Simulation summary

| Formula | Space group | Functional | Unit-cell edge length a [Å] | Unit-cell parameter b [Å] | Lattice constant c [Å] |
|---|---|---|---|---|---|
| Ag2VI3O11 | Pbca | revPBE | 7.363 | 37.412 | 8.759 |